Computed values

When CoMn$_3$ (space group P4/nmm) is calculated with SevenNet-0 (machine-learned potential), the formation energy is 0.0 eV per atom. We ran DFT-r2SCAN on Ba2TaSnO6 (space group P4/mmm) and found that its elastic stiffness coefficient c$_{33}$ is 190.7 GPa, its elastic stiffness coefficient c$_{44}$ is 74.98 GPa, its Voigt-Reuss-Hill Poisson ratio ν$_{VRH}$ is 0.236, its longitudinal wave velocity of the polycrystalline aggregate is 5.618 km/s, its transverse acoustic velocity v$_T$ in polycrystalline form is 3.301 km/s and its θ$_D$ from the mean sound velocity is 446.5 K.